Simulation summary

AlIn2YN4 [Pm, no. 6], on the lattice of YGa2AlN4 / RS-DDH / computed band gap 2.39 eV
L12 Al3Ti [Pm-3m, no. 221] / DFT-PBEsol / computed band gap 0.00 eV [measured: Al3Ti (phase not stated): band gap 0 eV (metallic, no gap)]
In4SbAsBi2 [I-4] / DFT-PBEsol / computed band gap 0.00 eV
Zn4Te3Se [Amm2, no. 38] / DFT-HSE06 / computed band gap 1.85 eV
AuAgTi6 [Pm-3, no. 200] / DFT-HSE06 / computed band gap 0.00 eV
Co3Si [Fm-3m, no. 225] / HISS / computed band gap 0.00 eV [measured: Co3Si (phase not stated): band gap 0 eV (metallic, no gap)]
Bi2LaO4Br [P4/mmm, no. 123] / DFT-HSE06 / computed band gap 2.09 eV
GaAlSc6Si4 [C2/m, no. 12] / optB86b-vdW / computed band gap 0.00 eV
Mn2La2O3S2 [I4/mmm, no. 139], on the lattice of La2Fe2O3S2 / DFT-HSE06 / computed band gap 2.06 eV
PtTe3 [P4/mmm, no. 123] / DFT-HSE06 / computed band gap 0.00 eV
SnCu2S3 [Cc, no. 9], +1% uniaxial strain along [001], other dimensions held / HISS / computed band gap 1.39 eV
CdZnSrF6 [P312, no. 149] / DD-RSH-CAM / computed band gap 10.82 eV
Mg6S5Se [P-3m1] / HSE03 / computed band gap 2.69 eV
B2NP [Pmn2_1, no. 31] / optPBE-vdW / computed band gap 0.65 eV
RbAgS [P63/mmc] / MN15 / computed band gap 2.74 eV
CaSe [P6_3/mmc, no. 194] / TASK / computed band gap 3.62 eV [measured: CaSe (NaCl type, Fm-3m): band gap 3.85 eV (single crystal, 2 K, indirect, X conduction band to Gamma valence band)]